When Tl2BiSbS4 in Imma is calculated with r2SCAN+rVV10, the total solar absorptance of an opaque surface is 54 %, the light transmittance τ_v of a 10 nm layer is 22 %, the spectral width of the indefinite-permittivity range is 0.00 eV and the avg. Im ε_inter for λ from 800 to 2500 nm is 4.4.
We ran DFT (r2SCAN) on La₂PdP₂ in P6₃/mmc, no. 194 and found that its total solar absorptance of an opaque surface is 61 %, its light transmittance τ_v of a 10 nm layer is 39 %, its spectral width of the indefinite-permittivity range is 0.07 eV and its avg. Im ε_inter for λ from 800 to 2500 nm is 6.5.
When ordered ScTe₀.₅S₀.₅ in R3m, no. 160 is calculated with DFT (r2SCAN), the total solar absorptance of an opaque surface is 53 %, the light transmittance τ_v of a 10 nm layer is 44 %, the spectral width of the indefinite-permittivity range is 0.00 eV and the avg. Im ε_inter for λ from 800 to 2500 nm is 32.
We ran r2SCAN+rVV10 on GdI in R-3m and found that its total solar absorptance of an opaque surface is 71 %, its light transmittance τ_v of a 10 nm layer is 51 %, its spectral width of the indefinite-permittivity range is 0.00 eV and its avg. Im ε_inter for λ from 800 to 2500 nm is 5.1.
When Sr₃TcN₃ in R-3, no. 148 is calculated with DFT (r2SCAN), the total solar absorptance of an opaque surface is 71 %, the light transmittance τ_v of a 10 nm layer is 67 %, the spectral width of the indefinite-permittivity range is 0.00 eV and the avg. Im ε_inter for λ from 800 to 2500 nm is 9.7.
We ran DFT (r2SCAN) on Sc₂H₄S in R-3m, no. 166 and found that its total solar absorptance of an opaque surface is 71 %, its light transmittance τ_v of a 10 nm layer is 61 %, its spectral width of the indefinite-permittivity range is 0.00 eV and its avg. Im ε_inter for λ from 800 to 2500 nm is 4.8.
We ran DFT (r2SCAN) on Ba₂CaSn₂ in C2/m, no. 12 and found that its total solar absorptance of an opaque surface is 57 %, its light transmittance τ_v of a 10 nm layer is 26 %, its spectral width of the indefinite-permittivity range is 0.00 eV and its avg. Im ε_inter for λ from 800 to 2500 nm is 8.9.
We ran r2SCAN+rVV10 on CaAgBi in P6₃/mmc, no. 194 and found that its total solar absorptance of an opaque surface is 51 %, its light transmittance τ_v of a 10 nm layer is 12 %, its spectral width of the indefinite-permittivity range is 0.00 eV and its avg. Im ε_inter for λ from 800 to 2500 nm is 7.0.
We ran DFT (r2SCAN) on ScPtAs in P-62m, no. 189 and found that its total solar absorptance of an opaque surface is 50 %, its light transmittance τ_v of a 10 nm layer is 22 %, its spectral width of the indefinite-permittivity range is 0.00 eV and its avg. Im ε_inter for λ from 800 to 2500 nm is 23.
We ran r2SCAN+rVV10 on CaEu₂AsCl₃ in P4/mmm, no. 123 and found that its total solar absorptance of an opaque surface is 83 %, its light transmittance τ_v of a 10 nm layer is 75 %, its spectral width of the indefinite-permittivity range is 0.00 eV and its avg. Im ε_inter for λ from 800 to 2500 nm is 3.1.
When Ba₂Au₂AsP in P-6m2, no. 187 is calculated with r2SCAN+rVV10, the total solar absorptance of an opaque surface is 62 %, the light transmittance τ_v of a 10 nm layer is 28 %, the spectral width of the indefinite-permittivity range is 0.00 eV and the avg. Im ε_inter for λ from 800 to 2500 nm is 9.2.
When SrCaAg2Bi2 in P-3m1 is calculated with r2SCAN+rVV10, the total solar absorptance of an opaque surface is 53 %, the light transmittance τ_v of a 10 nm layer is 14 %, the spectral width of the indefinite-permittivity range is 0.00 eV and the avg. Im ε_inter for λ from 800 to 2500 nm is 6.2.
We ran r2SCAN+rVV10 on PdNF in P-1 and found that its total solar absorptance of an opaque surface is 76 %, its light transmittance τ_v of a 10 nm layer is 77 %, its spectral width of the indefinite-permittivity range is 0.81 eV and its avg. Im ε_inter for λ from 800 to 2500 nm is 3.9.
We ran r2SCAN+rVV10 on BaYS₂ in R3m, no. 160 and found that its total solar absorptance of an opaque surface is 60 %, its light transmittance τ_v of a 10 nm layer is 88 %, its spectral width of the indefinite-permittivity range is 0.16 eV and its avg. Im ε_inter for λ from 800 to 2500 nm is 7.8.
When BaCa₂Ag₂Sn₂ in R-3m, no. 166 is calculated with DFT (r2SCAN), the total solar absorptance of an opaque surface is 56 %, the light transmittance τ_v of a 10 nm layer is 24 %, the spectral width of the indefinite-permittivity range is 0.00 eV and the avg. Im ε_inter for λ from 800 to 2500 nm is 5.6.
We ran DFT (r2SCAN) on Sr4AgAuN2 in Amm2 and found that its total solar absorptance of an opaque surface is 59 %, its light transmittance τ_v of a 10 nm layer is 39 %, its spectral width of the indefinite-permittivity range is 0.30 eV and its avg. Im ε_inter for λ from 800 to 2500 nm is 7.4.
When PdTi4S8 in F-43m is calculated with DFT (r2SCAN), the total solar absorptance of an opaque surface is 60 %, the light transmittance τ_v of a 10 nm layer is 40 % and the avg. Im ε_inter for λ from 800 to 2500 nm is 16.
When La₂Au₃As₃ in P6₃/mcm, no. 193 is calculated with r2SCAN+rVV10, the total solar absorptance of an opaque surface is 54 %, the light transmittance τ_v of a 10 nm layer is 23 %, the spectral width of the indefinite-permittivity range is 0.00 eV and the avg. Im ε_inter for λ from 800 to 2500 nm is 11.
We ran DFT (r2SCAN) on Ca₂Sc₂CBi₂ in I4/mmm, no. 139 and found that its total solar absorptance of an opaque surface is 61 %, its light transmittance τ_v of a 10 nm layer is 32 %, its spectral width of the indefinite-permittivity range is 0.00 eV and its avg. Im ε_inter for λ from 800 to 2500 nm is 9.9.
When Sr₂AgAuP₂ in P-6m2, no. 187 is calculated with DFT (r2SCAN), the total solar absorptance of an opaque surface is 63 %, the light transmittance τ_v of a 10 nm layer is 32 %, the spectral width of the indefinite-permittivity range is 0.00 eV and the avg. Im ε_inter for λ from 800 to 2500 nm is 4.5.
When K₂BaHgAs₂ in Pmc2₁, no. 26 is calculated with r2SCAN+rVV10, the total solar absorptance of an opaque surface is 66 %, the light transmittance τ_v of a 10 nm layer is 42 %, the spectral width of the indefinite-permittivity range is 0.00 eV and the avg. Im ε_inter for λ from 800 to 2500 nm is 2.9.
We ran DFT (r2SCAN) on Sc₈CoGa₃ in P6₃mc, no. 186 and found that its total solar absorptance of an opaque surface is 45 %, its light transmittance τ_v of a 10 nm layer is 23 %, its spectral width of the indefinite-permittivity range is 0.00 eV and its avg. Im ε_inter for λ from 800 to 2500 nm is 35.
We ran DFT (r2SCAN) on Ba₉Pb₃N₂ in P-3m1, no. 164 and found that its total solar absorptance of an opaque surface is 58 %, its light transmittance τ_v of a 10 nm layer is 30 %, its spectral width of the indefinite-permittivity range is 0.00 eV and its avg. Im ε_inter for λ from 800 to 2500 nm is 11.
When ZrSiSb₂ in Pm, no. 6 is calculated with DFT (r2SCAN), the total solar absorptance of an opaque surface is 44 %, the light transmittance τ_v of a 10 nm layer is 16 %, the spectral width of the indefinite-permittivity range is 0.00 eV and the avg. Im ε_inter for λ from 800 to 2500 nm is 28.
When SrRh₄In₂Ge₄ in I-42m, no. 121 is calculated with DFT (r2SCAN), the total solar absorptance of an opaque surface is 50 %, the light transmittance τ_v of a 10 nm layer is 17 %, the spectral width of the indefinite-permittivity range is 0.00 eV and the avg. Im ε_inter for λ from 800 to 2500 nm is 14.
We ran DFT (r2SCAN) on LaGaSn in Cc, no. 9 and found that its total solar absorptance of an opaque surface is 47 %, its light transmittance τ_v of a 10 nm layer is 22 %, its spectral width of the indefinite-permittivity range is 0.00 eV and its avg. Im ε_inter for λ from 800 to 2500 nm is 36.
When Ag₂SnTe₃ in Imm2, no. 44 is calculated with r2SCAN+rVV10, the total solar absorptance of an opaque surface is 69 %, the light transmittance τ_v of a 10 nm layer is 57 %, the spectral width of the indefinite-permittivity range is 0.00 eV and the avg. Im ε_inter for λ from 800 to 2500 nm is 7.4.
We ran DFT (r2SCAN) on Ru₂HfGe in Fm-3m, no. 225 and found that its total solar absorptance of an opaque surface is 50 %, its light transmittance τ_v of a 10 nm layer is 16 % and its avg. Im ε_inter for λ from 800 to 2500 nm is 8.6.
When ZrIrP in Pnma is calculated with DFT (r2SCAN), the total solar absorptance of an opaque surface is 48 %, the light transmittance τ_v of a 10 nm layer is 18 %, the spectral width of the indefinite-permittivity range is 0.00 eV and the avg. Im ε_inter for λ from 800 to 2500 nm is 21.
We ran DFT (r2SCAN) on V₂AlSb₃ in P-4m2, no. 115 and found that its total solar absorptance of an opaque surface is 48 %, its light transmittance τ_v of a 10 nm layer is 18 %, its spectral width of the indefinite-permittivity range is 0.00 eV and its avg. Im ε_inter for λ from 800 to 2500 nm is 22.
When LiBa₂AlSi₂ in Ibam, no. 72 is calculated with DFT (r2SCAN), the total solar absorptance of an opaque surface is 57 %, the light transmittance τ_v of a 10 nm layer is 25 %, the spectral width of the indefinite-permittivity range is 0.00 eV and the avg. Im ε_inter for λ from 800 to 2500 nm is 7.2.
We ran r2SCAN+rVV10 on Y₅GaSe₅ in C2/m, no. 12 and found that its total solar absorptance of an opaque surface is 70 %, its light transmittance τ_v of a 10 nm layer is 61 %, its spectral width of the indefinite-permittivity range is 0.00 eV and its avg. Im ε_inter for λ from 800 to 2500 nm is 11.